SrGaTeO₅ (space group C2/c) by r2SCAN -> resistivity times mean free path along worst axis 313 ×10⁻¹⁶ Ω m²
Y₄W₂Ge₃C₃ (space group C2/c) by r2SCAN -> resistivity times mean free path along worst axis 38.0 ×10⁻¹⁶ Ω m²
Mg₆Pd₂Ga (space group Immm) by r2SCAN -> resistivity times mean free path along worst axis 20.4 ×10⁻¹⁶ Ω m²
Zr₃Pt₄ (space group R-3) by r2SCAN -> resistivity times mean free path along worst axis 28.0 ×10⁻¹⁶ Ω m²